DFT results

RhCuAl6 [Cmmm, no. 65] was studied in TASK, where its density of states within about 0.2 eV of the Fermi level equals 0.351 states/eV per atom. Pt3TeS5 [Cm, no. 8] ([010] axis strained uniaxially by +1.5%) was studied in rev-vdW-DF2, where its density of states within about 0.2 eV of the Fermi level equals 0.131 states/eV per atom.